Calculated properties

Task: estimate the DFT (PBEsol) result for MgNSc3 (Pm-3m, cubic).
Answer: mean atomic volume 18 Å^3/atom

Q: What does DFT (r2SCAN) give for S3SeTeZn5 (R3m, rhombohedral)?
A: The mean atomic volume is 22 Å^3/atom.

Task: estimate the r²SCAN+D3(BJ) result for In2SSb2SeTe4 (P2/m, monoclinic).
Answer: mean atomic volume 29 Å^3/atom

Task: estimate the PET-OMat-S+D3(BJ) (machine-learned potential) result for Li3NbV2Co3Al3 (Imm2).
Answer: mean atomic volume 12 Å^3/atom

Task: estimate the MACE-MPA-0 (machine-learned potential) result for MoNi2W (Pm, monoclinic).
Answer: mean atomic volume 13 Å^3/atom

Q: What does PET-OMAD-S (machine-learned potential) give for Mg2Y6Ga3Si (I4mm)?
A: The mean atomic volume is 23 Å^3/atom.

Q: What does PET-OMat-S (machine-learned potential) give for Nb3Pd2 (I4/mmm, tetragonal)?
A: The mean atomic volume is 17 Å^3/atom.

Q: What does DFT (r2SCAN) give for Bi2SeTe2 (Immm, orthorhombic)?
A: The mean atomic volume is 35 Å^3/atom.